Simulation summary

DFT (r2SCAN) predicts that the Pd_Mg defect in wurtzite MgTe (P6₃mc, No. 186) (1 in every 36 substituted) has a lattice constant a of 4.575 Å, a c-axis length of 7.432 Å, a ⟨d⟩ from the doped site to its 4 NNs of 2.706 Å and a volume change per atom of -0.391 %.